Simulation summary

transition-state theory on r2SCAN+rVV10 run on bare TiN(100) surface, reaction Ru(acac)2(CO)2 → C12H13O6Ru* + H* (by C-H scission, with the H going to the surface's N; Ru(acac)2(CO)2 = bis(acetylacetonato)dicarbonylruthenium), 1.78 nm² cell, gas at 10 Pa (remark: this method missed its lab check on sticking probabilities) finished: log10 of the reverse rate constant in s⁻¹ (250 °C) = 7.5
transition-state theory on optB88-vdW//r2SCAN+rVV10 run on W(110) + (2×1)-O(3-fold hollow) at θ = 1/2, reaction Ru(tmm)(CO)3 → C7H5O3Ru* + H* (by C-H scission, on the surface's metal atoms; Ru(tmm)(CO)3 = tricarbonyl(trimethylenemethane)ruthenium), 1.13 nm² cell, gas at 10 Pa (remark: r2SCAN+rVV10 missed its lab check on sticking probabilities; a lower, reacted state exists; a structure isn't fully relaxed; the saddle may be that of another motion) finished: log10 of the reverse rate constant in s⁻¹ (250 °C) = 2.8, log10 of the reaction probability per collision (250 °C) = -6.2
transition-state theory on rev-vdW-DF2//r2SCAN+rVV10 run on amorphous HfO2 with 6.7 OH/nm², reaction O-H* + SiMe2(nOct)(NMe2) → O-SiMe2(nOct)* + HNMe2 (SiMe2(nOct)(NMe2) = (dimethylamino)dimethyl(octyl)silane), 2.39 nm² cell, gas at 10 Pa (remark: this method missed its lab check on sticking probabilities; a lower path may exist; one patch of a glass that a learned potential made) finished: log10 of the reverse rate constant in s⁻¹ (250 °C) = -3.9, log10 of the reaction probability per collision (250 °C) = -10.5